BaMg6Ge2 (P4/mmm, no. 123) (compare: mixture) was studied in PBEsol, where its PBEsol band gap equals 0.00 eV. hexagonal Pd2Ge (compare: elements) was studied in PBEsol, where its PBEsol band gap equals 0.00 eV. NiAs-type palladium monotelluride (compare: mixture) was studied in PBEsol, where its PBEsol band gap equals 0.00 eV. Measurements on it find a band gap of 0 eV (NiAs type, a metal, no gap). Within PBEsol, Y5SnTe5 (C2/m) (compare: mixture) is found to have a PBEsol band gap of 0.00 eV. Within PBEsol, InSb2Te4 (R-3m) (compare: mixture) is found to have a PBEsol band gap of 0.00 eV. BaPd2P4 (I4/mmm, no. 139) (compare: mixture) was studied in PBEsol, where its PBEsol band gap equals 0.00 eV. Within PBEsol, Sc2ZrN3 (Immm, no. 71) (compare: elements) is found to have a PBEsol band gap of 0.00 eV. Within PBEsol, HfZrN2 (R-3m, no. 166) (compare: structure) is found to have a PBEsol band gap of 0.00 eV. CaRhSb (Pnma) (compare: mixture) was studied in PBEsol, where its PBEsol band gap equals 0.00 eV. L21 ScAu2In (compare: mixture) was studied in PBEsol, where its PBEsol band gap equals 0.00 eV. Hf3Co2Si3 (Cmcm) (compare: mixture) was studied in PBEsol, where its PBEsol band gap equals 0.00 eV.